Task: estimate the DFT (PBEsol) result for Ba2Au2SnAs (P-6m2, no. 187).
Answer: electrical resistivity at 300 K 120.7 uOhm cm

Task: estimate the DFT (r2SCAN) result for W2IrRh (I4/mmm, no. 139).
Answer: electrical resistivity at 300 K 8.0 uOhm cm

Q: What does DFT (r2SCAN) give for Nb3Mo3SnGe (R3, no. 146)?
A: The electrical resistivity at 300 K is 57.7 uOhm cm.

Task: estimate the DFT (r2SCAN) result for Ag3Al (Cmmm, no. 65) (at the lattice parameters of Zn3Al).
Answer: electrical resistivity at 300 K 4.2 uOhm cm
In experiments on unstrained Ag3Al (P4332), the resistivity is 36.4 μΩ cm (298 K).